Computed values

r²SCAN predicts that a (001) surface slab of PtCu2Al2 (about 13 Å thick ({110} on the underlying tetragonal axes), with Ni for the outermost Cu) has an E_vac − EF of 4.22 eV.

LDA gives a 2D sheet of orthorhombic CrI2 (1 layer) (remark: doubtful: it relaxed to a cell whose proportions differ from the given one's by over 8%) an E_vac − EF of 4.23 eV.

LDA predicts that the (110) surface of galena (PbS) (Fm-3m) (6.3 Å film) has an E_vac − EF of 4.49 eV. As measured, PbS (Fm-3m) has a work function of 4.8 eV.

revPBE predicts that the (010) face of Hf3CN2 (Immm) (6.9 Å film) has an E_vac − EF of 2.35 eV.

GGA-PBEsol predicts that the (10-10) face of LiAuSn2 (P-3m1) (15.0 Å film) (remark: doubtful) has an E_vac − EF of 3.92 eV.

GGA-PBE gives the (0001) face of AuAg3 (P6_3/mmc) (4.8 Å film) an E_vac − EF of 4.60 eV.

LDA gives a sheet of CoNiBr4 (C2/m) (1 layer) an E_vac − EF of 5.51 eV.

LDA predicts that the (100) face of W3Ge2Si4 (C2/m) (5.9 Å film) has an E_vac − EF of 5.12 eV.

LDA predicts that a 2D sheet of TiSnSe4 (P2/m) (1 layer) has an E_vac − EF of 5.93 eV.

optB88-vdW predicts that the (111) face of diamond cubic Sn (15.1 Å film, hydrogen-capped) has an E_vac − EF of 4.72 eV.

GGA-PBEsol predicts that the (10-10) face of L11 NiCu (3.6 Å film) has an E_vac − EF of 4.94 eV.

r²SCAN predicts that the (001) face of FeB-type MnB (4.1 Å film) (remark: doubtful) has an E_vac − EF of 4.64 eV.

rev-vdW-DF2 gives the (010) surface of HfPtSi (Pnma) (7.8 Å film) an E_vac − EF of 4.79 eV.

revPBE predicts that the (100) face of CuSe2 (Pnnm) (7.6 Å film) has an E_vac − EF of 4.73 eV.

GGA-PBEsol gives the (11-20) face of CrNi3 (P-6m2) (3.7 Å film) an E_vac − EF of 4.58 eV.

GGA-PBEsol predicts that the (0001) face of NaMo3Se3 (P6_3/m) (11.2 Å film) has an E_vac − EF of 4.58 eV.